{"compound": "monoclinic HfO2", "space_group": "P21/c", "system": "Sn on Hf's site next to Y on Hf's site, charge 0, spin 1/2, about C1 symmetry, nucleus: Sn with 6 O at 2.00 to 2.13 Å, part of the defect, 2.71 Å from the atom with the most spin", "method": "DD-PBE0 on HSE06 geometries", "remark": "the isotropic part lacks core polarization", "isotropic component of the tin-119 hyperfine tensor [MHz]": 94.1, "¹¹⁹Sn dipolar hyperfine coupling T (A∥ = a_iso + 2T) [MHz]": 5.66}
{"compound": "rutile SnO2", "space_group": "P4_2/mnm", "system": "pair made of a zinc dopant on a tin site and an aluminum dopant on a tin site, charge -2, spin 1/2, about Cs symmetry, nucleus: Sn with 6 O at 2.06 to 2.10 Å, 3.56 Å from the atom with the most spin", "method": "r2SCAN on HSE06 geometries", "remark": "the isotropic part lacks core polarization", "isotropic component of the tin-119 hyperfine tensor [MHz]": 29.7, "¹¹⁹Sn dipolar hyperfine coupling T (A∥ = a_iso + 2T) [MHz]": -0.42}
{"compound": "beta-Ga2O3", "system": "pair made of a tin dopant on a gallium site and an iron dopant on a gallium site, charge +1, spin 5/2, on the Ga site with 6 O at a mean 2.00 Å and the Ga site with 6 O at a mean 2.00 Å, about C1 symmetry, nucleus: Sn with 6 O at 2.01 to 2.10 Å, part of the defect, 3.19 Å from the atom with the most spin", "method": "HSE06", "remark": "the isotropic part lacks core polarization", "isotropic component of the tin-119 hyperfine tensor [MHz]": 2.31, "¹¹⁹Sn dipolar hyperfine coupling T (A∥ = a_iso + 2T) [MHz]": -0.81}